Simulation summary

Q: What does r2SCAN+rVV10 give for RbI3O8 [#81]?
A: The avg. Bader charge (Rb) is 0.88 e, the avg. Bader charge (I) is 2.69 e and the avg. Bader charge (O) is -1.12 e.

Task: estimate the r2SCAN result for Zn2CuCa8 [#12].
Answer: average volume per atom 31 Å³ per atom

Q: What does r2SCAN+rVV10 give for C3H6N4O [#14]?
A: The calculated Eg is 4.8 eV.

Task: estimate the r2SCAN result for NiPaAs [#187].
Answer: electronic density of states at the Fermi level N(EF) 0.19 per eV per atom